DFT results

Compound  Symmetry  Functional  Theoretical band gap [eV]
orthorhombic FeNiGe2  Pmc2_1  rSCAN  0.00